Relaxed structures from a DFT study of one Pb atom on free-standing monolayer 1T-HfS2 with one S vacancy in the upper face

They can include metastable forms and reference structures, such as a clean host or a free molecule. Learned potentials proposed many of the starting structures, and made any amorphous part.

A slab (Hf16PbS31), relaxed in r2SCAN+rVV10:
48
Lattice="14.5334 0 0 -7.2667 12.5863 0 0 0 17" pbc="T T F"
S 5.4 11.51 6.516
S 0.043 2.106 6.605
S 10.749 2.179 6.628
S 7.26 8.225 6.629
S -5.423 11.574 6.606
S 3.752 2.169 6.705
S 3.648 8.338 6.721
S 1.776 11.58 6.721
S 7.249 2.132 6.826
S -1.849 5.24 6.751
S 1.864 5.242 6.776
S 5.469 5.217 6.827
S 9.067 5.237 6.843
S -3.655 8.369 6.75
S -0.003 8.391 6.751
S -1.798 11.583 6.776
Hf 12.61 1.113 7.747
Hf 7.268 10.369 7.75
Hf 1.971 1.14 7.93
Hf 3.593 10.467 8.034
Hf 0 4.216 8.133
Hf -3.617 10.48 8.133
Hf 9.044 1.069 8.213
Hf 10.89 4.216 8.248
Hf -1.812 7.346 8.191
Hf 1.809 7.343 8.196
Hf 5.447 7.303 8.214
Hf 9.094 7.326 8.247
Hf -0.005 10.485 8.195
Hf 5.497 1.045 8.287
Hf 3.652 4.242 8.287
Hf 7.27 4.201 8.35
S 11.078 0.004 9.511
S 12.774 2.96 9.491
S 5.539 9.596 9.511
S 8.951 9.583 9.492
S 3.499 0.013 9.571
S 1.759 3.027 9.57
S -0.004 6.256 9.628
S -1.852 9.458 9.628
S 1.869 9.472 9.584
S 5.432 3.139 9.727
S 9.125 3.117 9.715
S -3.63 6.297 9.688
S 3.623 6.326 9.699
S 7.261 6.348 9.716
S 0.021 12.564 9.698
Pb 6.435 12.109 10.484

A slab (Hf16PbS31), relaxed in r2SCAN+rVV10:
48
Lattice="14.5334 0 0 -7.2667 12.5863 0 0 0 17" pbc="T T F"
S -0.003 2.136 6.514
S 3.774 2.168 6.621
S 10.756 2.169 6.624
S -5.468 11.477 6.603
S 5.464 11.479 6.604
S -1.874 5.239 6.718
S 1.869 5.238 6.715
S 7.265 8.237 6.699
S -0.003 8.375 6.746
S -1.809 11.548 6.747
S 1.804 11.549 6.748
S 7.265 2.096 6.837
S 5.484 5.224 6.821
S 9.046 5.224 6.82
S -3.663 8.334 6.772
S 3.659 8.334 6.771
Hf 1.921 1.091 7.745
Hf 12.608 1.091 7.748
Hf 7.265 10.294 7.93
Hf -0.002 4.225 8.03
Hf -3.621 10.463 8.131
Hf 3.616 10.462 8.129
Hf 5.468 1.03 8.241
Hf 9.061 1.029 8.244
Hf 3.667 4.202 8.206
Hf 10.862 4.203 8.209
Hf -1.817 7.332 8.192
Hf 1.812 7.332 8.191
Hf -0.003 10.465 8.188
Hf 7.265 4.171 8.342
Hf 5.419 7.287 8.281
Hf 9.109 7.288 8.282
S 3.444 0.028 9.49
S 11.086 0.027 9.49
S 1.728 2.978 9.505
S 12.802 2.977 9.509
S -0.002 6.216 9.58
S -1.85 9.445 9.623
S 1.846 9.445 9.624
S 5.523 9.53 9.567
S 9.006 9.531 9.569
S 5.4 3.111 9.709
S 9.129 3.111 9.709
S -3.604 6.27 9.695
S 3.601 6.269 9.693
S 7.264 6.295 9.72
S -0.002 12.566 9.684
Pb 0 0.952 10.486

A slab (Hf16PbS31), relaxed in r2SCAN+rVV10:
48
Lattice="14.5334 0 0 -7.2667 12.5863 0 0 0 17" pbc="T T F"
Pb 7.265 10.784 6.075
S 3.783 2.188 7.819
S 10.747 2.188 7.819
S 7.265 8.121 7.796
S -1.846 5.24 7.95
S 1.843 5.24 7.95
S -3.651 8.373 7.923
S -0.002 8.386 7.922
S 3.647 8.373 7.923
S -5.467 11.603 7.914
S 5.463 11.603 7.914
S -0.002 2.019 7.975
S 7.265 2.117 7.999
S 5.476 5.219 7.993
S 9.054 5.219 7.993
S -1.809 11.543 7.952
S 1.805 11.543 7.952
Hf 7.265 10.137 9.109
Hf 2.084 1.249 9.151
Hf 12.445 1.249 9.151
Hf 5.519 1.032 9.431
Hf 9.01 1.032 9.431
Hf -0.002 4.242 9.357
Hf -1.833 7.345 9.362
Hf 1.83 7.345 9.362
Hf 5.428 7.284 9.449
Hf 9.101 7.284 9.449
Hf -3.608 10.445 9.377
Hf 3.604 10.445 9.377
Hf -0.002 10.476 9.36
Hf 7.265 4.211 9.508
Hf 3.686 4.278 9.458
Hf 10.843 4.278 9.459
S 3.516 0.009 10.741
S 11.013 0.009 10.742
S 5.525 9.485 10.746
S 9.004 9.485 10.746
S 1.803 3.086 10.76
S 12.727 3.086 10.76
S -0.002 6.28 10.806
S -1.836 9.43 10.818
S 1.833 9.43 10.818
S 5.436 3.118 10.884
S 9.093 3.118 10.884
S -3.615 6.298 10.92
S 3.612 6.298 10.92
S 7.265 6.284 10.925
S -0.002 12.553 10.909

A slab (Hf16PbS31), relaxed in r2SCAN+rVV10:
48
Lattice="14.5334 0 0 -7.2667 12.5863 0 0 0 17" pbc="T T F"
Pb 14.527 0.002 6.161
S 3.753 2.169 7.766
S 10.778 2.168 7.77
S 7.264 8.252 7.767
S -0.002 8.392 7.848
S 7.266 2.12 7.897
S -1.822 5.237 7.871
S 1.818 5.238 7.871
S 5.467 5.235 7.897
S 9.063 5.234 7.897
S -3.644 8.392 7.869
S 3.639 8.393 7.871
S -1.823 11.545 7.869
S 1.82 11.546 7.871
S -0.003 1.995 7.957
S -5.543 11.591 7.953
S 5.537 11.592 7.957
Hf 2.138 1.236 9.192
Hf 12.392 1.236 9.199
Hf 7.265 10.117 9.193
Hf -1.821 7.341 9.279
Hf 1.817 7.342 9.28
Hf -0.001 10.493 9.279
Hf 5.54 1.049 9.37
Hf 8.99 1.05 9.372
Hf 7.265 4.196 9.403
Hf -0.002 4.327 9.357
Hf 3.677 4.276 9.37
Hf 10.853 4.276 9.372
Hf 5.401 7.264 9.37
Hf 9.128 7.263 9.37
Hf -3.522 10.424 9.354
Hf 3.517 10.424 9.357
S 3.579 0.001 10.728
S 10.948 0 10.733
S -1.793 3.105 10.733
S 1.789 3.102 10.729
S -5.477 9.486 10.729
S 5.474 9.485 10.73
S 5.439 3.142 10.81
S 9.089 3.143 10.811
S -3.606 6.312 10.839
S -0.002 6.32 10.783
S 3.602 6.31 10.838
S 7.265 6.305 10.81
S -1.798 9.429 10.782
S 1.792 9.428 10.784
S -0.002 12.553 10.839

A slab (Hf16PbS31), relaxed in r2SCAN+rVV10:
48
Lattice="14.5334 0 0 -7.2667 12.5863 0 0 0 17" pbc="T T F"
Pb 12.999 0.888 6.077
S 3.821 2.167 7.815
S 10.702 2.214 7.796
S 7.303 8.197 7.815
S 0.083 2.034 7.915
S -1.805 5.221 7.921
S 1.86 5.232 7.95
S -3.616 8.351 7.947
S 0.03 8.376 7.92
S -1.772 11.546 7.946
S 1.844 11.542 7.921
S 5.549 11.502 7.914
S 7.294 2.118 7.99
S 5.501 5.217 7.996
S 9.082 5.214 7.99
S 3.668 8.363 7.95
S -5.483 11.559 7.972
Hf 2.16 1.164 9.148
Hf 12.448 1.207 9.111
Hf 7.341 10.138 9.147
Hf 9.058 1.043 9.447
Hf 0.01 4.223 9.377
Hf 3.688 4.248 9.427
Hf 10.894 4.224 9.446
Hf -1.787 7.31 9.36
Hf 1.84 7.331 9.357
Hf 5.434 7.271 9.427
Hf -3.559 10.448 9.354
Hf 0.044 10.482 9.359
Hf 3.617 10.47 9.377
Hf 5.583 1.037 9.454
Hf 7.314 4.171 9.505
Hf 9.162 7.236 9.454
S 11.009 0.027 10.746
S 1.802 3.025 10.739
S 12.75 3.041 10.746
S 5.55 9.517 10.738
S 3.61 0.003 10.757
S 0.017 6.266 10.816
S -1.794 9.429 10.803
S 1.851 9.442 10.815
S -5.462 9.462 10.756
S 5.454 3.133 10.88
S 9.109 3.135 10.923
S -3.586 6.291 10.917
S 3.639 6.292 10.905
S 7.282 6.3 10.88
S 0.028 12.549 10.916
